Simulation summary

Compound; Case; Method; Remark; Result
α-cristobalite SiO2(101) with a single-silanol surface concentration of 4.9 × 10¹⁴ cm⁻²; reaction O-H* + Si(OEt)4 + H2O → O-Si(OEt)3* + EtOH + H2O (first ligand exchange), in-plane supercell area of 1.63 nm²; r2SCAN+rVV10; charges from the smooth valence density; Bader charge of the reacting Si atom at the transition state 3.22 e
β-Si3N4(0001) with 6.0 F and 6.0 NH per nm²; ligand transfer F* + SOCl2 → Cl* + SOFCl, which hands Cl to a top Si atom (originally bonded to 3 N and 1 F), 1.50 nm² cell; r2SCAN+rVV10; -; "Bader charge of the reacting Si atom at the transition state 3.14 e; Bader charge of the reacting F atom at the transition state -0.69 e; Bader charge of the reacting S atom at the transition state 2.01 e; Bader charge of the reacting Cl atom at the transition state -0.60 e"